Simulation summary

Q: What does r²SCAN+rVV10 give for a single Re adatom on Zn(0001) (remark: functionals disagree on its spin)?
A: The nearest-neighbor Zn distance at the saddle point of the minimum-barrier hop is 2.52 Å, the height above the topmost atom of the clean surface at the saddle point of the lowest-barrier hop is 1.89 Å, the Bader charge at the transition state for the most favourable hop is -0.21 e and the adatom spin moment magnitude (Hirshfeld) at the lowest-barrier hopping saddle point is 3.39 μB.